| Formula | System | Method | Remark | Hf 4f7/2 CLS relative to the substrate component [eV] | Initial-state contribution to the Hf 4f7/2 core-level shift relative to the substrate peak [eV] | Hf 4f7/2 final-state shift vs. the substrate line [eV] |
|---|---|---|---|---|---|---|
| hydroxylated m-HfO2(-111) slab with 2.3 singly coordinated and 2.3 bridge-bonded OH groups per nm² of surface | surface Hf atom (bonded to 6 O, and to O of the adsorbate; 1.5 Å below the adsorbate-free surface's top heavy atom; one of 2 alike) beside the adsorbed product of the step O-H* + Hf(OtBu)4 → O-Hf(OtBu)3* + tBuOH, coverage 0.76 per nm² | r2SCAN ΔSCF on r2SCAN+rVV10 geometries | its lab check passed, but had no case like this; the product may have lower forms; less sure for a transition metal in a compound | 0.21 | 0.14 | 0.07 |